Simulation summary

MgO [Fm-3m], Li on Mg's site next to Ti on Mg's site, in its lowest form at each charge by DD-r2SCAN (remark: not checked against measurements) → relaxation volume (charge 0) 1.0 Å³
bixbyite O<sub>3</sub>Y<sub>2</sub>, Si incorporated on the Y sublattice adjacent to the O self-interstitial, global-minimum configuration found for each charge state by DFT-r2SCAN (remark: not checked against measurements) → relaxation volume (charge -1, Fermi level at the valence band top) 3.6 Å³, relaxation volume (charge -1, Fermi level at the conduction band bottom) -0.8 Å³, slope of the formation energy with tensile biaxial strain in the (001) plane (charge -1, Fermi level at the valence band top, minimum over orientations) -60 meV/%, slope of the formation energy with tensile biaxial strain in the (001) plane (charge -1, Fermi level at the valence band top, maximum over orientations) -12 meV/%, slope of the formation energy with tensile strain under uniaxial stress along [110] (charge -1, Fermi level at the valence band top, minimum over orientations) -94 meV/%, slope of the formation energy with tensile strain under uniaxial stress along [110] (charge -1, Fermi level at the valence band top, maximum over orientations) 77 meV/%
monoclinic HfO2 [P21/c], Ba on Hf's site next to W on Hf's site, in its lowest form at each charge by DFT-HSE06 (remark: not checked against measurements) → relaxation volume (charge -2, Fermi level at the valence band top) 18.9 Å³, relaxation volume (charge -2, Fermi level at the conduction band bottom) 18.8 Å³
α-Al<sub>2</sub>O<sub>3</sub> [R-3c], Ta in an interstitial position, in the lowest-energy configuration along its migration path by DFT-PBEsol (remark: a rival form or path lies close; not checked against measurements) → relaxation volume (charge +2, Fermi level at the valence band top) 23.5 Å³, relaxation volume (charge +2, Fermi level at the conduction band bottom) 39.9 Å³
alpha-quartz O<sub>2</sub>Si [P3<sub>2</sub>21], As incorporated on the Si sublattice adjacent to Mg incorporated on the Si sublattice, global-minimum configuration found for each charge state by DFT-HSE06 (remark: not checked against measurements) → relaxation volume (charge 0) 21.8 Å³
bixbyite In<sub>2</sub>O<sub>3</sub> [Ia-3], Ga incorporated on the In sublattice adjacent to N incorporated on the O sublattice, global-minimum configuration found for each charge state by DD-r2SCAN (remark: not checked against measurements) → relaxation volume (charge 0) -5.6 Å³
3C-CSi [F-43m], Au incorporated on the Si sublattice, global-minimum configuration found for each charge state by DD-r2SCAN (remark: the spin is unsure; not checked against measurements) → relaxation volume (charge 0) 8.8 Å³, slope of the formation energy with tensile biaxial strain in the (001) plane (charge 0) -174 meV/%, slope of the formation energy with tensile strain under uniaxial stress along [110] (charge 0) -92 meV/%
cubic SZn, Cd incorporated on the Zn sublattice adjacent to a Zn vacancy, in the lowest-energy configuration along its migration path by DFT-r2SCAN (remark: a rival form or path lies close; not checked against measurements) → relaxation volume (charge -2, Fermi level at the valence band top) 0.6 Å³, relaxation volume (charge -2, Fermi level at the conduction band bottom) -18.1 Å³
cubic TeZn, Ti incorporated on the Zn sublattice, global-minimum configuration found for each charge state by DFT-HSE06 (remark: not checked against measurements) → relaxation volume (charge +1, Fermi level at the valence band top) 12.5 Å³, relaxation volume (charge +1, Fermi level at the conduction band bottom) 30.0 Å³, slope of the formation energy with tensile biaxial strain in the (001) plane (charge +1, Fermi level at the valence band top, minimum over orientations) -40 meV/%, slope of the formation energy with tensile biaxial strain in the (001) plane (charge +1, Fermi level at the valence band top, maximum over orientations) -23 meV/%, slope of the formation energy with tensile strain under uniaxial stress along [110] (charge +1, Fermi level at the valence band top, minimum over orientations) -20 meV/%, slope of the formation energy with tensile strain under uniaxial stress along [110] (charge +1, Fermi level at the valence band top, maximum over orientations) -11 meV/%
zinc-blende AlAs [F-43m], O on As's site next to Si on Al's site, in its lowest form at each charge by DFT-HSE06 (remark: not checked against measurements) → relaxation volume (charge +1, Fermi level at the valence band top) -24.1 Å³, relaxation volume (charge +1, Fermi level at the conduction band bottom) -27.4 Å³, slope of the formation energy with tensile biaxial strain in the (001) plane (charge +1, Fermi level at the valence band top) 119 meV/%, slope of the formation energy with tensile strain under uniaxial stress along [110] (charge +1, Fermi level at the valence band top, minimum over orientations) -3 meV/%, slope of the formation energy with tensile strain under uniaxial stress along [110] (charge +1, Fermi level at the valence band top, maximum over orientations) 119 meV/%
hexagonal GaN, Mn incorporated on the Ga sublattice adjacent to Li in an interstitial position, global-minimum configuration found for each charge state by DD-r2SCAN (remark: not checked against measurements) → relaxation volume (charge +1, Fermi level at the valence band top) 6.2 Å³, relaxation volume (charge +1, Fermi level at the conduction band bottom) 12.2 Å³, slope of the formation energy with tensile biaxial strain in the (001) plane (charge +1, Fermi level at the valence band top) -150 meV/%, slope of the formation energy with tensile strain under uniaxial stress along [100] (charge +1, Fermi level at the valence band top, minimum over orientations) -91 meV/%, slope of the formation energy with tensile strain under uniaxial stress along [100] (charge +1, Fermi level at the valence band top, maximum over orientations) -19 meV/%
α-quartz GeO2 [P3121], Al on Ge's site next to P on Ge's site, in its lowest form at each charge by DD-r2SCAN (remark: not checked against measurements) → relaxation volume (charge +1, Fermi level at the valence band top) -6.2 Å³, relaxation volume (charge +1, Fermi level at the conduction band bottom) 1.3 Å³
diamond (C), substitutional Mg atom adjacent to a substitutional Si atom, global-minimum configuration found for each charge state by DD-r2SCAN → relaxation volume (charge 0) 15.1 Å³, slope of the formation energy with tensile biaxial strain in the (001) plane (charge 0) -788 meV/%, slope of the formation energy with tensile strain under uniaxial stress along [110] (charge 0, minimum over orientations) -561 meV/%, slope of the formation energy with tensile strain under uniaxial stress along [110] (charge 0, maximum over orientations) -220 meV/%
tetragonal HfO<sub>4</sub>Si [I4<sub>1</sub>/amd], Al incorporated on the Si sublattice adjacent to an O vacancy, global-minimum configuration found for each charge state by DFT-HSE06 (remark: not checked against measurements) → relaxation volume (charge +1, Fermi level at the valence band top) 3.3 Å³, relaxation volume (charge +1, Fermi level at the conduction band bottom) 7.3 Å³, slope of the formation energy with tensile biaxial strain in the (001) plane (charge +1, Fermi level at the valence band top) -48 meV/%, slope of the formation energy with tensile strain under uniaxial stress along [100] (charge +1, Fermi level at the valence band top, minimum over orientations) -95 meV/%, slope of the formation energy with tensile strain under uniaxial stress along [100] (charge +1, Fermi level at the valence band top, maximum over orientations) 49 meV/%
rhombohedral LaAlO3 [R-3c], Sr on La's site, in its lowest form at each charge by HSEsol (remark: rough, as the host's stress is far from linear; not checked against measurements) → relaxation volume (charge +1, Fermi level at the valence band top) 0.9 Å³, relaxation volume (charge +1, Fermi level at the conduction band bottom) -0.9 Å³
hexagonal La<sub>2</sub>O<sub>3</sub>, Hf incorporated on the La sublattice adjacent to H in an interstitial position, global-minimum configuration found for each charge state by DFT-r2SCAN (remark: not checked against measurements) → relaxation volume (charge 0) 0.5 Å³, slope of the formation energy with tensile biaxial strain in the (001) plane (charge 0) 108 meV/%, slope of the formation energy with tensile strain under uniaxial stress along [100] (charge 0, minimum over orientations) -1 meV/%, slope of the formation energy with tensile strain under uniaxial stress along [100] (charge 0, maximum over orientations) 32 meV/%
zinc blende AsGa [F-43m], Cu incorporated on the Ga sublattice adjacent to S incorporated on the As sublattice, global-minimum configuration found for each charge state by DFT-HSE06 → relaxation volume (charge 0) -9.1 Å³, slope of the formation energy with tensile biaxial strain in the (001) plane (charge 0, minimum over orientations) 31 meV/%, slope of the formation energy with tensile biaxial strain in the (001) plane (charge 0, maximum over orientations) 81 meV/%, slope of the formation energy with tensile strain under uniaxial stress along [110] (charge 0, minimum over orientations) 7 meV/%, slope of the formation energy with tensile strain under uniaxial stress along [110] (charge 0, maximum over orientations) 73 meV/%
rutile O<sub>2</sub>Sn, Sc incorporated on the Sn sublattice, global-minimum configuration found for each charge state by HSEsol (remark: not checked against measurements) → relaxation volume (charge +1, Fermi level at the valence band top) 3.8 Å³, relaxation volume (charge +1, Fermi level at the conduction band bottom) 12.4 Å³
wurtzite AlN [P63mc], Hf on Al's site next to Hf on Al's site, in its lowest form at each charge by DD-r2SCAN (remark: not checked against measurements) → relaxation volume (charge +1, Fermi level at the valence band top) 17.3 Å³, relaxation volume (charge +1, Fermi level at the conduction band bottom) 24.3 Å³, slope of the formation energy with tensile biaxial strain in the (001) plane (charge +1, Fermi level at the valence band top) -309 meV/%, slope of the formation energy with tensile strain under uniaxial stress along [100] (charge +1, Fermi level at the valence band top, minimum over orientations) -120 meV/%, slope of the formation energy with tensile strain under uniaxial stress along [100] (charge +1, Fermi level at the valence band top, maximum over orientations) -90 meV/%
sinoite (N<sub>2</sub>OSi<sub>2</sub>), Ni in an interstitial position, in the lowest-energy configuration along its migration path by DFT-PBEsol (remark: a rival form or path lies close; not checked against measurements) → relaxation volume (charge +1, Fermi level at the valence band top) -5.3 Å³, relaxation volume (charge +1, Fermi level at the conduction band bottom) 5.1 Å³
wurtzite ZnO [P63mc], Pb on Zn's site, in its lowest form at each charge by DD-r2SCAN (remark: not checked against measurements) → relaxation volume (charge +1, Fermi level at the valence band top) 13.5 Å³, relaxation volume (charge +1, Fermi level at the conduction band bottom) 16.0 Å³, slope of the formation energy with tensile biaxial strain in the (001) plane (charge +1, Fermi level at the valence band top) -146 meV/%, slope of the formation energy with tensile strain under uniaxial stress along [100] (charge +1, Fermi level at the valence band top) -40 meV/%
Ta4N5 [I4/m], C migration by the interstitial mechanism, on the way C takes a site of N and pushes that atom out, at the highest saddle for diffusion in three dimensions, C next to 2 N by DFT-r2SCAN (remark: rough, from a coarse k-mesh) → relaxation volume 13.4 Å³
Si-I, substitutional Bi atom adjacent to the Si self-interstitial, global-minimum configuration found for each charge state by DFT-r2SCAN → relaxation volume (charge -1, Fermi level at the valence band top) 25.1 Å³, relaxation volume (charge -1, Fermi level at the conduction band bottom) 27.9 Å³, slope of the formation energy with tensile biaxial strain in the (001) plane (charge -1, Fermi level at the valence band top, minimum over orientations) -329 meV/%, slope of the formation energy with tensile biaxial strain in the (001) plane (charge -1, Fermi level at the valence band top, maximum over orientations) 82 meV/%, slope of the formation energy with tensile strain under uniaxial stress along [110] (charge -1, Fermi level at the valence band top, minimum over orientations) -189 meV/%, slope of the formation energy with tensile strain under uniaxial stress along [110] (charge -1, Fermi level at the valence band top, maximum over orientations) 41 meV/%
monoclinic ZrO2 [P21/c], Ti on Zr's site next to Y on Zr's site, in its lowest form at each charge by DFT-r2SCAN (remark: the pair may not be bound; not checked against measurements) → relaxation volume (charge -2, Fermi level at the valence band top) 6.2 Å³, relaxation volume (charge -2, Fermi level at the conduction band bottom) 6.0 Å³
zinc blende InP [F-43m], Hf incorporated on the In sublattice, global-minimum configuration found for each charge state by DFT-r2SCAN → relaxation volume (charge +1, Fermi level at the valence band top) 2.0 Å³, relaxation volume (charge +1, Fermi level at the conduction band bottom) 15.7 Å³, slope of the formation energy with tensile biaxial strain in the (001) plane (charge +1, Fermi level at the valence band top) -8 meV/%, slope of the formation energy with tensile strain under uniaxial stress along [110] (charge +1, Fermi level at the valence band top) -4 meV/%
β-Ga<sub>2</sub>O<sub>3</sub>, Be incorporated on the Ga sublattice adjacent to S incorporated on the O sublattice, global-minimum configuration found for each charge state by DD-r2SCAN (remark: not checked against measurements) → relaxation volume (charge +1, Fermi level at the valence band top) 1.7 Å³, relaxation volume (charge +1, Fermi level at the conduction band bottom) 8.8 Å³, slope of the formation energy with tensile biaxial strain in the (001) plane (charge +1, Fermi level at the valence band top) 88 meV/%, slope of the formation energy with tensile strain under uniaxial stress along [100] (charge +1, Fermi level at the valence band top) 73 meV/%
zircon-type O<sub>4</sub>SiZr, N incorporated on the O sublattice adjacent to Y incorporated on the Zr sublattice, global-minimum configuration found for each charge state by DD-r2SCAN (remark: the pair may not be bound; not checked against measurements) → relaxation volume (charge -2, Fermi level at the valence band top) 12.3 Å³, relaxation volume (charge -2, Fermi level at the conduction band bottom) 3.7 Å³, slope of the formation energy with tensile biaxial strain in the (001) plane (charge -2, Fermi level at the valence band top) -199 meV/%, slope of the formation energy with tensile strain under uniaxial stress along [100] (charge -2, Fermi level at the valence band top, minimum over orientations) -98 meV/%, slope of the formation energy with tensile strain under uniaxial stress along [100] (charge -2, Fermi level at the valence band top, maximum over orientations) -92 meV/%